Simulation summary

Compound, Space group, Method, Result
LuCoC2, Amm2, LDA, average volume per atom 11 Å³ per atom
alpha-BeSO4, -, r2SCANh, calculated band-gap energy 8.9 eV